DFT (PBEsol) predicts that Ta3NbNi8Cu4 [Fmm2] has a formation energy per atom of -0.23 eV per atom.
vdW-DF2 predicts that AuAg6Zn2 [C2/m] (remark: doubtful: it includes the strain energy of another functional's geometry) has a formation energy per atom of 0.07 eV per atom.
DFT (r2SCAN) predicts that Zr2Rh2Ag [P4/mbm] has a formation energy per atom of -0.63 eV per atom.
r2SCAN+SOC gives Rh4PtGa5 [P4/mmm] (remark: doubtful: it includes the strain energy of another functional's geometry) a formation energy per atom of -0.66 eV per atom.
DFT (r2SCAN) predicts that Sr4HgPb2 [R-3m] has a formation energy per atom of -0.72 eV per atom.
DFT (LDA) predicts that Mn2Fe3 [C2/m] (remark: doubtful: it includes the strain energy of another functional's geometry) has a formation energy per atom of 0.07 eV per atom.
hybrid DFT (HSE06) gives V3W6Cr2 [C2/m] (remark: doubtful: it includes the strain energy of another functional's geometry) a formation energy per atom of 0.14 eV per atom.
LAK predicts that Zr2TaSi2 [P4/mbm] has a formation energy per atom of -0.85 eV per atom.
optPBE-vdW predicts that Hf5C4N [I4/m] (remark: doubtful: it includes the strain energy of another functional's geometry) has a formation energy per atom of -1.29 eV per atom.
DFT (PBEsol) predicts that Ta2NbVN4 [P-6m2] has a formation energy per atom of -1.30 eV per atom.
optB86b-vdW gives MgAu2Sn [Fm-3m] (remark: doubtful: it includes the strain energy of another functional's geometry) a formation energy per atom of -0.34 eV per atom.
DFT (PBEsol) predicts that Fe4Ga2SnGe [I4/mmm] has a formation energy per atom of -0.03 eV per atom.